Task: estimate the r²SCAN+rVV10 result for polar orthorhombic Hf0.5Zr0.5O2 (space group Pca2_1) with 3.12% of the cations replaced by Y and 1.56% of the anions replaced by H (relaxed lattice parameters and positions (zero stress), one Zr16Hf15YO63H SQS, no configurational averaging).
Answer: Y effective coordination number 6.9, mean bond distance of Y to its bonded neighbours 2.250 Å, Hf effective coordination number 6.8, mean bond distance of Hf to its bonded neighbours 2.132 Å, Zr effective coordination number 6.7 and mean bond distance of Zr to its bonded neighbours 2.144 Å

Task: estimate the r²SCAN+rVV10 result for polar orthorhombic (Pca21) HfO2 with Y on 6.25% of the cation sites, Si on 3.12% of the cation sites and compensating vacancies on 1.56% of the O sites (stress-free, one quasi-random Hf29Y2SiO63 cell).
Answer: Y effective coordination number 6.7, mean bond distance of Y to its bonded neighbours 2.258 Å, Hf effective coordination number 6.6, mean bond distance of Hf to its bonded neighbours 2.125 Å, Si effective coordination number 4.0 and mean bond distance of Si to its bonded neighbours 1.678 Å

Q: What does r²SCAN+rVV10 give for tetragonal (P42/nmc) ZrO2 with Y on 12.5% of the cation sites and compensating vacancies on 3.12% of the O sites (stress-free, one quasi-random Zr28Y4O62 cell)?
A: The Y effective coordination number is 7.8, the mean bond distance of Y to its bonded neighbours is 2.331 Å, the Zr effective coordination number is 6.8, the mean bond distance of Zr to its bonded neighbours is 2.156 Å, the O effective coordination number is 3.5 and the mean bond distance of O to its bonded neighbours is 2.174 Å.

Q: What does r²SCAN+rVV10 give for monoclinic Hf0.5Zr0.5O2, space group P21/c, doped with yttrium (12.5% of cation sites) and containing 3.12% compensating oxygen vacancies (coherent with the (001) plane of the polar phase at -2% biaxial strain, in its own most stable orientation, one SQS supercell (Hf14Zr14Y4O62))?
A: The Y effective coordination number is 6.6, the mean bond distance of Y to its bonded neighbours is 2.259 Å, the Hf effective coordination number is 6.4, the mean bond distance of Hf to its bonded neighbours is 2.100 Å, the Zr effective coordination number is 6.5 and the mean bond distance of Zr to its bonded neighbours is 2.117 Å.

Task: estimate the r²SCAN+rVV10 result for Pca2₁ HfO2 with 18.8% Y on cation sites, compensated by vacancies on 4.69% of O sites (relaxed lattice parameters and positions (zero stress), one Hf26Y6O61 SQS, no configurational averaging) (remark: the polar phase is strongly distorted).
Answer: Y effective coordination number 7.0, mean bond distance of Y to its bonded neighbours 2.300 Å, Hf effective coordination number 6.5, mean bond distance of Hf to its bonded neighbours 2.127 Å, O effective coordination number 3.4 and mean bond distance of O to its bonded neighbours 2.149 Å

Q: What does r²SCAN+rVV10 give for Y-doped rutile TiO2 with 2 Y replacing Ti and 1 O vacancy per 8 formula units (lowest arrangement found, (110) film clamped to the lattice of SnO2, space group Imm2) (remark: not checked against measurements; for one orientation of the dopants)?
A: The effective coordination number (ECoN) of Y is 6, the greatest distance of any Y atom from its ideal site is 0.13 Å and the greatest distance of any O atom from its ideal site is 0.26 Å.

Q: What does r²SCAN+rVV10 give for t-phase (P42/nmc) HfO2 with Y and Sc dopants on 3.12% and 3.12% of the cation sites and compensating vacancies on 1.56% of the O sublattice (relaxed lattice parameters and positions (zero stress), one Hf30YScO63 SQS, no configurational averaging) (remark: the tetragonal cell is distorted, and is tetragonal only on average)?
A: The Y effective coordination number is 7.6, the mean bond distance of Y to its bonded neighbours is 2.317 Å, the Hf effective coordination number is 6.6, the mean bond distance of Hf to its bonded neighbours is 2.134 Å, the Sc effective coordination number is 5.6 and the mean bond distance of Sc to its bonded neighbours is 2.116 Å.

Task: estimate the r²SCAN+rVV10 result for P21/c ZrO2 with 6.25% of the cations replaced by Y and 6.25% by Ta (coherent with the (001) plane of the polar phase at 0% biaxial strain, in its own most stable orientation, one SQS supercell (Zr28Y2Ta2O64)).
Answer: Y effective coordination number 6.8, mean bond distance of Y to its bonded neighbours 2.252 Å, Zr effective coordination number 6.7, mean bond distance of Zr to its bonded neighbours 2.141 Å, Ta effective coordination number 6.6 and mean bond distance of Ta to its bonded neighbours 2.045 Å